We ran optB86b-vdW on Ir1 Li3 (Fm-3m) and found that its mass per unit volume is 6.77 g/cc and its total density of states (TDOS) at EF is 0.182 per eV per atom.
We ran r²SCAN+U on Na2Ni5CoO12 (P2/m) and found that its mass per unit volume is 4.32 g/cc and its energy relative to competing phases is 11 meV/atom.
We ran r2SCAN on As2 Mg1 Si1 (C222) and found that its mass per unit volume is 3.60 g/cc, its energy relative to competing phases is 37 meV/atom and its atomisation energy per atom is 3.41 eV per atom.
When La2Bi2Ti2O3 (I4/mmm) is calculated with r2SCAN, the mass per unit volume is 7.64 g/cc, the energy relative to competing phases is 11 meV/atom, the atomisation energy per atom is 5.71 eV per atom and the total density of states (TDOS) at EF is 0.04 per eV per atom.
When ZnSnF6 (R-3) is calculated with r2SCAN, the mass per unit volume is 4.66 g/cc, the energy relative to competing phases is -78 meV/atom and the atomisation energy per atom is 3.94 eV per atom.
When Ag1 Cu1 O4 Sr2 (C2/m) is calculated with r²SCAN+U, the mass per unit volume is 5.64 g/cc and the energy relative to competing phases is 51 meV/atom.
We ran r2SCAN on As1 Au2 Sb1 Te2 (P21/c) and found that its mass per unit volume is 8.56 g/cc, its energy relative to competing phases is 5 meV/atom and its atomisation energy per atom is 2.90 eV per atom.
We ran r²SCAN+rVV10 on 4H-SnS2 (P63mc) and found that its mass per unit volume is 4.38 g/cc, its energy relative to competing phases is -86 meV/atom and its atomisation energy per atom is 3.73 eV per atom. As measured, SnS2 (P-3m1) has a cohesive energy of 3.49 eV per atom (heats of formation). As measured, SnS2 (hexagonal, P-3m1) has a density of 4.5 g/cm³.